* SrVAsO6 (P312): MGGAC (remark: doubtful) mh* (harmonic average over directions) 7.083 m_0
* Al2 Ga2 Lu3 N7 (R3m): r²SCAN mh* (harmonic average over directions) 0.443 m_0
* Si (C2/m), +2.4% equibiaxial strain in (010): r²SCAN mh* (harmonic average over directions) 0.258 m_0, energy relative to the unstrained structure 14.88 meV per atom, mean in-plane stress σ∥ (positive = tensile) 4.596 GPa; vs measured: unstrained Si (Fd-3m): hole mass 0.52 m_e (density-of-states, heavy and light bands, split-off band excluded)
* Cs2 Pt1 Te2 (Immm): vdW-DF mh* (harmonic average over directions) 0.907 m_0
* O4 Sc2 Sr1 (C2/m): rev-vdW-DF2 (remark: doubtful) mh* (harmonic average over directions) 3.135 m_0
* ordered MgS0.25Se0.5Te0.25 (C222), uniaxially strained by +1.6% along [001]: revTPSS mh* (harmonic average over directions) 1.421 m_0
* Fe1 O6 Sb2 Sr1 (R3): AK13 (remark: doubtful) mh* (harmonic average over directions) 3.762 m_0
* Br3 Cs1 Mn1 (P63/mmc), -2% equibiaxial strain in (0001): PBEsol (remark: not the ground state; doubtful) mh* (harmonic average over directions) 1.007 m_0
* Ba1 Li1 Se3 Y1 (P21/m): r²SCAN (remark: doubtful) mh* (harmonic average over directions) 0.867 m_0
* C8H18N2O4 (C2/m), at 1 GPa: vdW-DF (remark: doubtful) mh* (harmonic average over directions) 4.059 m_0
* C4H6N6Se3 (C2/c): r2SCAN+D3(BJ) mh* (harmonic average over directions) 1.911 m_0
* C2H6Mg (P21/c): r2SCAN+D3(BJ) (remark: doubtful) mh* (harmonic average over directions) 2.179 m_0
* Cs2 Hg1 Se2 (C2/m): optPBE-vdW mh* (harmonic average over directions) 0.866 m_0
* Ba5N2SeS (Cm): HSE06 (remark: doubtful: two programs disagree under PBEsol) mh* (harmonic average over directions) 1.589 m_0
* Ba1 Mg1 O1 Sb2 Sr2 (I4mm): r²SCAN (remark: doubtful) mh* (harmonic average over directions) 0.422 m_0
* ordered W0.75Mo0.25O3 (I4mm): r²SCAN (remark: doubtful) mh* (harmonic average over directions) 1.611 m_0